Calculated properties

[PBEsol (partly with r2SCAN force constants) + T-matrix and Boltzmann transport] 4H-SiC (space group P63mc), Gd on Si's site, 4H polytype, quasi-cubic (k) Si site, charge -1, no free-carrier scattering, averaged over directions (remark: the same calculation in r2SCAN missed its lab check on dopants that give free carriers; the defect's scattering is probably a little low; from a small supercell, whose images affect the defect strongly): κ_L at 300 K with 1 × 10¹⁷ defects/cm³ = 421 W/(m·K), phonon heat conductivity for 1 × 10¹⁸ defects per cubic centimetre at 300 K = 394 W/(m·K), phonon contribution to the thermal conductivity at 300 K with 1 × 10¹⁹ defects per cm³ = 289 W/(m·K), phononic thermal conductivity at 300 K with 1 × 10²⁰ defects per cubic centimeter = 125 W/(m·K)